compound	space group	system	theory	remark	result
gas-phase reaction [GaH2(SH)]2 → 2 GaH2(SH)	-	-	ωB97M(2)//PBE0-D3(BJ)	not checked against measurements	ΔH_diss at 298 K 122.6 kJ mol⁻¹
one Mo atom on free-standing pristine monolayer 1T-HfSe2	-	-	r²SCAN+rVV10	this method missed its lab check; may not be converged	binding energy at the global-minimum site with respect to the free atom, positive if bound 2.73 eV; transition-state energy for penetration relative to the free atom -0.69 eV; adsorption energy at the most stable site relative to bulk Mo, negative if more stable than the bulk 3.26 eV; ΔETS for passing through the sheet (ref. bulk Mo) 5.30 eV
reaction 5 NbF5(g) + 37/4 SiHCl3(g) + 37/4 H2(g) → Nb5Si3(s) + 25/4 SiF4(g) + 111/4 HCl(g)	-	-	r²SCAN+rVV10//rev-vdW-DF2	this method missed its lab check, putting depositions too far uphill	reaction energy (electronic) 7.25 eV; Gibbs free energy change at 200 °C for gaseous reactants and products each at 1 bar 1.24 eV; Gibbs free energy change at 300 °C for gaseous reactants and products each at 1 bar -0.01 eV; Gibbs free energy change at 400 °C for gaseous reactants and products each at 1 bar -1.25 eV
interstitial H near the interface of Si4O5N2 on Si(001)	-	1.3 Å into the Si from interface 1, bonded to 1 Si at charge +1, bonded to 1 Si at charge -1	TASK	one site in one model; shallow levels aren't counted; includes a wider rearrangement of the stack; its depth differs with its charge	equilibrium trap charge state with EF at Ev of Si 1 e; equilibrium defect charge for the Fermi level at EC of Si -1 e
the gas-phase dissociative ionization e⁻ + GaH(NMe2) → Ga(NMe2)⁺ + H + 2 e⁻	-	-	r²SCAN-D4//ωB97X-D3(BJ)	not checked against measurements	thermochemical onset at 0 K 8.78 eV
free-standing (001) slab of tetragonal (P42/nmc) ZrO₂ with 5 cation layers	-	indexed on a 3.6 × 3.6 × 5.2 Å cell, bare	r²SCAN+rVV10	the same calculation in HSE06 missed its lab check; the k-mesh can miss a band edge	ionisation energy I from bulk Ev (mean of top and bottom faces) 8.07 eV
gaseous CrOF	-	name: fluorooxochromium	ωB97M-V//ωB97X-D3(BJ)	not checked against measurements; spin-contaminated	vertical ionization potential 9.61 eV
Si₂N₂O/Si(001) stack	-	N atom (bonded to 1 H at 1.02 Å and 2 Si at 1.74 to 1.75 Å; 4.6 Å into the amorphous Si2N2O from the interface) in a stack	HSE06 ΔSCF	atoms' shifts narrowly missed their lab check; one small model of the interface	nitrogen 1s binding energy minus its average over the interior of the amorphous Si₂N₂O layer 0.60 eV
fluorosilicate glass (SiOF) with 7% F (modelled as Si36F8O68)	-	reaction Si-O + HF → Si-F + H-O of one molecule with one Si-O bond, at one 1.62 Å bond picked for a low transition state, with the attacked Si bonded to 1 F and 3 O, and the leaving O to 2 Si at an angle of 122° to the bond	r²SCAN+rVV10	this method missed its lab check on reaction energies; the glass is a bond-switching model; the attacked bond doesn't fully break	ΔEr with respect to the isolated gas molecule and the empty glass host (exothermic if < 0) -0.22 eV
Si₃₂P₄O₇₄ supercell representing PSG with Si/P = 8	-	reaction P-O + H2 → P-H + H-O of one molecule with one P-O bond, at one 1.57 Å bond picked as typical, with the attacked P bonded to 4 O, and the leaving O to 1 P and 1 Si at an angle of 153° to the bond	transition-state theory on r²SCAN+rVV10	not checked against measurements; the glass is a bond-switching model; the highest of 2 saddles; the H passes by way of another atom; a higher saddle may lie on the way; no tunnelling or back reaction	log10(A/s⁻¹) at 25 °C (ZPE term included in A) 10.4; common logarithm of the rate constant in s⁻¹ at T = 400 °C, given a molecule neighboring the bond -8.1; base-10 logarithm of the per-bond reaction rate in s⁻¹ under equilibrium with the gas phase (p = 1 bar, T = 400 °C) -11.6; log10(A/s⁻¹) at 400 °C (ZPE term included in A) 10.4; common logarithm of the rate constant in s⁻¹ at T = 900 °C, given a molecule neighboring the bond -0.3; base-10 logarithm of the per-bond reaction rate in s⁻¹ under equilibrium with the gas phase (p = 1 bar, T = 900 °C) -3.9
MgCl₂ surface with (101̄4) orientation	-	reaction Mg* + Cl* + iPrOH(g) → Mg(OiPr)* + HCl(g) at a top Mg atom (originally bonded to 5 Cl), 1.56 nm² cell	r²SCAN+rVV10	not checked against measurements	reaction energy for uptake of the ligand 0.34 eV
Aurivillius-phase SrBi2Ta2O9	Cmc21	Cd on Bi's site, with the pure elements as reservoirs	rev-vdW-DF2 with HSE06 band edges	not checked against measurements	formation energy (EF = Eg/2) 1.37 eV; favoured charge state with the Fermi energy at the middle of the band gap -1 e
oxidative addition reaction W(CO)₅ + HI → WHI(CO)₅ in the gas phase	-	-	ωB97X-D3(BJ)	-	ΔS_rxn at 298 K and 1 bar -140.3 J/(mol K); ZPE contribution to the enthalpy of reaction 7.7 kJ mol⁻¹
α-cristobalite SiO2(101) with 4.9 single silanols per nm²	-	surface O atom (bonded to Si, and to In of the adsorbate; accepting an H bond from O; 0.4 Å below the adsorbate-free surface's top heavy atom) beside the adsorbed product of the step O-H* + InMe3 → O-InMe2* + CH4, coverage 0.61 per nm²	r²SCAN+rVV10	the product may have lower forms	length of the O–Si bond 1.59 Å; r(O_surf–In_ads) 2.12 Å; d(H···A) of the H-bond accepted from O 2.07 Å
surface reaction Ir(acac)2(ads) + O(ads) → Ir(CH₃C(O)CC(CH₃)O)(acac)(ads) + OH(ads) on Ir(211)	-	acac: acetylacetonate	harmonic transition-state theory on optB88-vdW//rev-vdW-DF2	the same calculation in rev-vdW-DF2 missed its lab check on barriers; the barrier may be too low, as DFT didn't follow the whole path; the barrier may be far too high, as the path may not begin at the reactant's lowest pose	200 °C forward rate constant per site at unit coverages, log10(k/s⁻¹) -9.1; 300 °C forward rate constant per site at unit coverages, log10(k/s⁻¹) -5.3; 400 °C forward rate constant per site at unit coverages, log10(k/s⁻¹) -2.6; log10 of the site-normalized backward rate constant in s⁻¹ at unit coverages, 300 °C -9.0
a-SiCN:H with 39 at.% H (modeled as Si₃₆N₂₂C₂₈H₅₄)	-	reaction Si-N + H2S → Si-SH + H-N of one molecule with one Si-N bond, mean over 3 typical bonds	PBE0-D3(BJ) on r²SCAN+rVV10 geometries	barely checked against measurements; the glass is a bond-switching model; probably about 0.2 eV too low, to judge by coupled cluster on molecules; many such bonds gave no path; at some sites the attacked bond doesn't fully break; at some sites it includes a lasting rearrangement of the glass	reaction barrier measured from the free molecule and the empty glass 1.45 eV
[MoOF(OH)₄]²⁻ dissolved in water	-	distorted octahedral, doublet	B3LYP-D4/C-PCM with no outer waters	-	highest normal-mode frequency (harmonic) 3806 cm^-1
regular Hf–O bond near the interface between amorphous SiO₂ and amorphous HfO₂ on top of it	-	2.1 Å into the amorphous HfO2 from interface 1, total charge 0, reaction: among the atoms of Hf-O + NH3, a step that breaks Hf-O, Hf-O, Hf-O, Hf-O, Hf-O, Hf-O, Hf-O and N-H and forms Hf-O, Hf-N, Hf-O and O-H	r²SCAN+rVV10	one path at one site in one model; a more direct path may be much lower; an end point may not be fully relaxed; more than one step, with one saddle converged; not checked against measurements	transition-state energy, ETS, with the bare neutral site and NH₃ in the gas phase as the energy zero 1.88 eV
SiN(C(CH₃)(NCH₃))(CH₃)* on Ru(0001)	-	-	rev-vdW-DF2	-	net Bader charge of the adsorbate -0.02 e; adsorption-induced work function change at a coverage of one adsorbate per 1.02 nm² -1.31 eV; highest adsorbate normal-mode frequency (harmonic approximation) 3031 cm^-1
HfF4(100)	-	reaction Hf* + 4 F* + SiCl4(g) → Hf vacancy + HfF3Cl(g) + SiFCl3(g) at a top Hf atom (originally bonded to 6 F), 1.52 nm² cell	RPBE//r²SCAN+rVV10	r2SCAN+rVV10 missed its lab check on which materials etch	energy of the overall reaction per atom removed 0.55 eV
missing O atom with 2 H atoms added, near the boundary of amorphous Al₂O₃ on amorphous InGaZnO₄	-	6.4 Å into the amorphous InGaZnO4 from interface 1	DFT-HSE06	one site in one model	integrated spin density in charge state +2 0.00 μ_B
underdense amorphous InGaZnO₄ of density 5.24 g/cm³	-	O atom (bonded to 1 In, 1 Ga and 1 Zn; 2.86 Å from the defect) at an O vacancy holding one H (charge -1; as H on metal; the missing O was bonded to 2 Ga and 1 Zn; nearest metals Ga at 1.7 Å, Ga at 1.8 Å, Zn at 3.1 Å, Zn at 3.3 Å and In at 3.4 Å)	LAK on r²SCAN geometries	such values missed their lab check; a learned potential made the glass; metals trap two of the electrons, and in HSE06 such forms are almost never as stable as charge +1	¹⁷O quadrupole coupling C_Q (eQV_zz/h) 4.54 MHz
gas-phase dissociative ionization e⁻ + Ir(Me-amd)(cod) → Ir(cod)⁺ + Me-amd + 2 e⁻	-	Me-amd: N,N'-dimethylacetamidinato, cod: 1,5-cyclooctadiene	ωB97M-V//ωB97X-D3(BJ)	not checked against measurements	thermochemical onset at 0 K 10.67 eV
reaction Ir(acac)(CO)* → Ir(acac)* + CO* on Si-terminated IrSi(011) (axes b < a < c)	-	acac: acetylacetonate	rev-vdW-DF2	this method missed its lab check; the barrier may be far too high, as the path may not begin at the reactant's lowest pose	intrinsic activation energy of the surface step, from the adsorbed reactant 1.94 eV